skippenite (Bi$_{2}$Se$_{2}$Te) in R-3m, No. 166 | r²SCAN+D3(BJ) | E$_{form}$ -0.35 eV per atom; vs observed: formation enthalpy -128 kJ/mol
MoS$_{3}$SeW in Cm, No. 8 | rev-vdW-DF2 | hole eff. mass (directional harmonic avg.) 0.790 m_e
C$_{6}$Si$_{5}$Sn in R3, No. 146, neutral C-site vacancy (V$_{\mathrm{C}}$) (site 3 of 4), 24-atom supercell, elemental reference states | PBE+D3 (remark: doubtful: it includes the strain energy of another functional's geometry) | E$_{f}$ 4.87 eV
BaPb$_{3}$ (0001) surface in R-3m, No. 166, d$_{slab}$ = 14.2 Å | PBE+D3(BJ) | electron work function 3.20 eV
ZnSiN2 in Cm, Au substituting for Zn, under +3% of biaxial strain in the (11-20) plane (on the ordered crystal's own axes), 25% Au | LDA (remark: doubtful: the moment doesn't fit the electron count, so bands are partly filled on this k-mesh) | total spin magnetic moment of the cell 0.674 μB | maximum spin magnetic moment on a single atom 0.149 μB
Zn4S3Se in Cm, (010) surface, 9.6 Å film | PBEsol | ionization potential 6.01 eV
CoMnN$_{2}$ (11-20) surface in R3m, No. 160, d$_{slab}$ = 8.9 Å | PBEsol (remark: doubtful) | calculated band gap 0.00 eV
GeSeSn$_{4}$Te$_{4}$ in R3m, No. 160 | HSE06 (remark: doubtful: the step to a band edge, which was taken from another method's bands, may not hold here) | calculated direct gap E$_{g}$,dir 0.654 eV
InAlPSb in P3m1, (11-20) surface, 6.5 Å film | PBE | calculated band gap 0.81 eV
B2 OsZr (110) surface, d$_{slab}$ = 9.3 Å | r2SCAN | surface energy σ 2.56 J m-2
SSeSn in P3m1, No. 156, sheet, 3 ML | PBE0@PBE (remark: doubtful) | EA 4.72 eV
MoSe$_{3}$TeW in Pmn2$_{1}$, No. 31 | PBE+D3(BJ) | lattice parameter along the a axis 3.328 Å | unit-cell edge length b 5.760 Å | unit-cell parameter c 13.05 Å | ρ$_{calc}$ 8.557 g/cm3 | mean nearest-neighbour distance 2.560 Å | mean layer spacing 6.524 Å